First-principles data

According to SevenNet-l3i5 (machine-learned potential), a neutral thallium-on-sodium antisite (Tl_Na) (site 2 of 2) in Na2TlBiI6 (sodium thallium bismuth iodide) (space group R3, #146) (30 atoms per supercell, pure elements as reference) has a formation energy of 1.1 eV.
According to LDA, a neutral vacancy on the tellurium sublattice (V_Te) (next to 2 Ca and 4 La) in CaLa3Te4 (calcium lanthanum telluride) (space group Cmmm, #65) (32 atoms per supercell, pure elements as reference) has a formation energy of 4.2 eV.
At the HSE06 level, a neutral O vacancy in Sr2OPo (space group P4/nmm) (32-atom cell, from the pure elements) (remark: doubtful: it includes the strain energy of another functional's geometry) shows a formation energy of 6.2 eV.
At the BEEF-vdW level, a neutral Ga vacancy in HfGaS (space group P4/nmm) (24-atom cell, from the pure elements) (remark: doubtful: it includes the strain energy of another functional's geometry) shows a formation energy of 1.1 eV.
At the PBEsol level, a neutral vacancy on the indium sublattice (V_In) (13-fold site) in Ni6AuAg3In2 intermetallic (space group P3m1, #156) (36 atoms per supercell, pure elements as reference) shows a formation energy of 2.3 eV.
At the SevenNet-l3i5 (machine-learned potential) level, a neutral O interstitial in Au2Zn3Sn2 (space group P63/mmc) (42-atom cell, from the pure elements) shows a formation energy of -1.4 eV.
According to PBEsol+D3(BJ), a neutral vacancy on the germanium sublattice (V_Ge) (site 2 of 2) in CGe (space group P2/m, #10) (Ge-rich limit, 32-atom supercell) (remark: doubtful: it includes the strain energy of another functional's geometry) has a formation energy of 3.6 eV.
According to PBEsol, a neutral vacancy on the germanium sublattice (V_Ge) (site 2 of 2) in CGe2Si3 (space group C2221, #20) (24 atoms per supercell, pure elements as reference) has a formation energy of 2.1 eV.
At the r2SCAN level, a neutral Te vacancy (site 6 of 7) in Zn8STe7 (space group R3m) (48-atom cell, from the pure elements) (remark: doubtful: the cells may differ in a second way, such as a distortion that only some of them made, so their differences needn't come from the stated change) shows a formation energy of 3.3 eV.
At the r2SCAN level, neutral interstitial nitrogen (N_i) in Ti2AlC (titanium aluminum carbide) (space group R-3m, #166) (28 atoms per supercell, pure elements as reference) shows a formation energy of -1.2 eV.
According to PBEsol, a neutral vacancy on the arsenic sublattice (V_As) (site 4 of 4) in In5AlAs6 (indium aluminum arsenide) (space group R3, #146) (48 atoms per supercell, pure elements as reference) (remark: doubtful) has a formation energy of 2.4 eV.
At the HSE06 level, a neutral vacancy on the fluorine sublattice (V_F) (site 1 of 3) in Na3FeF6 (sodium iron fluoride) (space group P21/c, #14) (40 atoms per supercell, pure elements as reference) (remark: doubtful: it includes the strain energy of another functional's geometry) shows a formation energy of 4.8 eV.
According to HSE06+D3(BJ), a neutral O interstitial in PtNb2Se6 (space group C2/m) (27-atom cell, from the pure elements) (remark: doubtful: it includes the strain energy of another functional's geometry) has a formation energy of -0.4 eV.
According to PBEsol, a neutral vacancy on the iridium sublattice (V_Ir) (site 1 of 3) in La4Ir3Cu intermetallic (space group Pmm2, #25) (32 atoms per supercell, pure elements as reference) has a formation energy of 0.8 eV.
At the PBEsol level, a neutral vacancy on the magnesium sublattice (V_Mg) (8-fold site) in Mg6IrBi2 intermetallic (space group P31m, #157) (27 atoms per supercell, pure elements as reference) shows a formation energy of 1.3 eV.
At the BEEF-vdW level, a neutral vacancy on the calcium sublattice (V_Ca) (4-fold site) in Ca3Pd2 intermetallic (space group R-3, #148) (Ca-rich limit, 30-atom supercell) (remark: doubtful: it includes the strain energy of another functional's geometry) shows a formation energy of 2.0 eV.
At the rVV10 level, a neutral vacancy on the iron sublattice (V_Fe) (10-fold site) in Fe3GeTe2 (space group P63/mmc, #194) (36 atoms per supercell, pure elements as reference) shows a formation energy of 0.3 eV.
According to r²SCAN+SOC, neutral interstitial hydrogen (H_i) in Mg2ZnGa9 intermetallic (space group P4/mmm, #123) (24 atoms per supercell, pure elements as reference) (remark: doubtful: it includes the strain energy of another functional's geometry) has a formation energy of 0.6 eV.
At the r2SCAN level, a neutral vacancy on the lutetium sublattice (V_Lu) in YLuSc2O6 (yttrium lutetium scandium oxide) (space group R3, #146) (40 atoms per supercell, pure elements as reference) shows a formation energy of 14.0 eV.
At the r2SCAN level, a neutral Ba vacancy in BaLaTe2 (space group R3m) (28-atom cell, from the pure elements) shows a formation energy of 1.7 eV.
According to r2SCAN, a neutral Mg-on-Se antisite (site 2 of 2) in MgZn5Se2Te4 (space group P3m1) (36-atom cell, from the pure elements) has a formation energy of 4.6 eV.
At the r²SCAN+rVV10 level, a neutral vacancy on the oxygen sublattice (V_O) (4-fold site) in Zr3PbO8 (zirconium lead oxide) (space group I-42m, #121) (24 atoms per supercell, pure elements as reference) shows a formation energy of 2.0 eV.
According to SevenNet-0+D3(BJ) (machine-learned potential), a neutral antimony-on-gallium antisite (Sb_Ga) (site 2 of 3) in Ga5Al2Sb7 (gallium aluminum antimonide) (space group P1, #1) (28 atoms per supercell, pure elements as reference) has a formation energy of 1.0 eV.
At the SCAN level, a neutral Hf-on-Sc antisite in Sc2HfPt9 (space group P4/mmm) (24-atom cell, from the pure elements) (remark: doubtful: it includes the strain energy of another functional's geometry) shows a formation energy of -0.3 eV.
According to HSE06, a neutral Pd vacancy (12-fold site) in Pd5SnGe (space group P4/mmm) (28-atom cell, from the pure elements) (remark: doubtful: it includes the strain energy of another functional's geometry) has a formation energy of 1.6 eV.
According to PET-MAD-S 1.6 (machine-learned potential), neutral interstitial cadmium (Cd_i) in ordered CdS0.5Te0.5 (space group I-42d, #122) (40 atoms per supercell, pure elements as reference) has a formation energy of 2.0 eV.
According to HSE06, a neutral vacancy on the germanium sublattice (V_Ge) in Bi2GeSnTe5 (space group R3m, #160) (36 atoms per supercell, pure elements as reference) (remark: doubtful: it includes the strain energy of another functional's geometry) has a formation energy of 1.4 eV.
According to PET-OMat-S (machine-learned potential), a neutral As vacancy in InAl3P3As (space group Cm) (48-atom cell, from the pure elements) has a formation energy of 3.8 eV.
According to r²SCAN+rVV10, a neutral vacancy on the oxygen sublattice (V_O) (next to 2 Hf and 2 Zn) in Zn4HfSnO8 (zinc hafnium tin oxide) (space group P2/m, #10) (28 atoms per supercell, pure elements as reference) has a formation energy of 5.7 eV.
According to r²SCAN+SOC, a neutral tin-on-bismuth antisite (Sn_Bi) in In9SnBi2 intermetallic (space group P4/mmm, #123) (24 atoms per supercell, pure elements as reference) (remark: doubtful: it includes the strain energy of another functional's geometry) has a formation energy of 0.0 eV.
At the PET-MAD-S 1.6 (machine-learned potential) level, a neutral silver-on-aluminum antisite (Ag_Al) (site 1 of 3) in Ba2Ag3ZnAl4 intermetallic (space group P-4m2, #115) (40 atoms per supercell, pure elements as reference) shows a formation energy of 0.3 eV.
According to r²SCAN+D3(BJ)+SOC, a neutral platinum-on-magnesium antisite (Pt_Mg) in MgWPt2 intermetallic (space group P4/mmm, #123) (32 atoms per supercell, pure elements as reference) has a formation energy of 0.2 eV.